{"compound": "clean Cu(100)", "system": "surface Cu atom (bonded to 8 Cu, and to Cl and Si of the adsorbate; 0.1 Å above the adsorbate-free surface's top heavy atom; one of 2 alike) beside reacted SiHCl3 (split into Cl2HSi (on Cu) and Cl (on Cu)), coverage 0.99 per nm²", "method": "r2SCAN+rVV10", "remark": "other products may be lower", "shortest Cu–Cu bond length [Å]": 2.48, "longest Cu–Cu bond length [Å]": 2.65, "Cu(surface)-Cl(adsorbate) bond distance [Å]": 2.49, "Cu(surface)-Si(adsorbate) bond distance [Å]": 2.68}